Crystal	Space group	Case	Theory	Remark	Result
Ba3Mn3Zn3Se8S	C2/m	close pair	r2SCAN+rVV10	not the ground state	total spin moment ms of the cell 30 μ_B; maximum spin magnetic moment on a single atom 4.612 μ_B
La9Co2Sn3 intermetallic	P-3m1, trigonal	neutral La vacancy (V_{La}) (13-fold site), supercell size: 28 atoms	r2SCAN meta-GGA	-	maximum host-atom displacement Δr_max 0.495 Å
Ni6InSn intermetallic	P-6m2, hexagonal	Au substitutional on Ni (Au_{Ni}) (site 2 of 2), site fraction 1/18	DFT (PBEsol)	-	D(E) averaged from about 0.4 eV below to about 0.4 eV above EF 0.974 states/eV per atom
Mg3Ni2In2 intermetallic	R-3m, rhombohedral	neutral Ni antisite on the Mg site (Ni_{Mg}) (14-fold site), 28-atom cell, chemical potentials of the pure elements	AM05	doubtful: it includes the strain energy of another functional's geometry	E_f 0.30 eV
CdHgSTe	Cm	under +1.5% of biaxial strain in the (11-20) plane (on the ordered crystal's own axes)	DFT (PBEsol)	-	a 7.673 Å; unit cell dimension b 4.295 Å; unit-cell edge length c 7.280 Å
cesium lithium bromide (Cs2Li3Br5)	C2/m, monoclinic	(010) surface, 6.5-Å-thick slab	MACE-MPA-0 (machine-learned potential)	-	surface energy γ 0.19 J/m^2
BaMgAsH	P4/nmm, tetragonal	neutral As vacancy (V_{As}), supercell size: 32 atoms	HSE06 hybrid DFT	-	calculated largest gap near EF 0.903 eV; calculated E_gap (HOMO-LUMO) 0.000 eV; total spin moment ms of the cell 1 μ_B; maximum spin magnetic moment on a single atom 0.023 μ_B
ScZr2Co intermetallic	-	(100)-cut slab, around 9 Å in thickness, indices relative to the ordered structure's axes	DFT-LDA	-	WF 3.78 eV
scandium bismuth sulfide (ScBiS2)	C2/c, monoclinic	(010) surface, 9.1-Å-thick slab	AM05	doubtful: it includes the strain energy of another functional's geometry	surface energy γ 0.63 J/m^2
chromium tantalum carbide (Cr2Ta2C3)	P-1, triclinic	W substitutional on Ta (W_{Ta}), site fraction 1/10	DFT-LDA	-	D(E) averaged from about 0.4 eV below to about 0.4 eV above EF 0.528 states/eV per atom
SiGe3C4	Amm2, orthorhombic	-	DFT (PBEsol)	-	aggregate compressional wave velocity VP 8.311 km s⁻¹; transverse acoustic velocity vT in polycrystalline form 5.015 km s⁻¹; θD^el 720.2 K
La2Zr3Zn2 intermetallic	R3m, rhombohedral	(11-20) surface, 10.2-Å-thick slab	r2SCAN meta-GGA	-	WF 3.17 eV